We ran HSE on a (100)-oriented surface of TiRh2Si (I4/mmm) (5.9-Å-thick slab) and found that its density of states within about 0.2 eV of the Fermi energy is 0.326 states/eV per atom. When a (010)-oriented surface of Ag3GaAl2 (Pmmn) (8.7-Å-thick slab) is calculated with LDA, the density of states within about 0.2 eV of the Fermi energy is 0.287 states/eV per atom. When Y3PdAg2 (P-3m1) is calculated with r²SCAN, the density of states within about 0.2 eV of the Fermi energy is 0.617 states/eV per atom. We ran r²SCAN on a (001)-oriented surface of LaCuGe2 (Cmcm) (6.3-Å-thick slab) and found that its density of states within about 0.2 eV of the Fermi energy is 0.655 states/eV per atom. We ran MGGAC on a (110)-cut slab of MgTi2Mo (around 9 Å in thickness, indices relative to the ordered structure's axes) and found that its density of states within about 0.2 eV of the Fermi energy is 1.113 states/eV per atom. When a (001)-oriented surface of CaAuIn2 (Cmcm) (11.3-Å-thick slab) is calculated with r²SCAN, the density of states within about 0.2 eV of the Fermi energy is 0.614 states/eV per atom. We ran r2SCAN+D3(BJ) on a two-dimensional structure of Ta2NbMo2S10 (Cm) (layer count 2) and found that its density of states within about 0.2 eV of the Fermi energy is 0.370 states/eV per atom. We ran HSE12+SOC on Ti2TaGe (P4/mmm) and found that its density of states within about 0.2 eV of the Fermi energy is 0.478 states/eV per atom and its Fermi velocity averaged over the Fermi surface is 4.208 10⁵ m/s. When body-centered cubic Au is calculated with HISS, the density of states within about 0.2 eV of the Fermi energy is 0.227 states/eV per atom and the Fermi velocity averaged over the Fermi surface is 17.28 10⁵ m/s. We ran r2SCAN-L on Co3Al4 (R-3m) and found that its density of states within about 0.2 eV of the Fermi energy is 0.712 states/eV per atom. We ran HSE on a (001)-oriented surface of ScGe (Pnma) (5.4-Å-thick slab) and found that its density of states within about 0.2 eV of the Fermi energy is 0.672 states/eV per atom. We ran r²SCAN on the (010) surface of La6CuSe5 (C2/m) (12.7 Å film) and found that its density of states within about 0.2 eV of the Fermi energy is 0.601 states/eV per atom.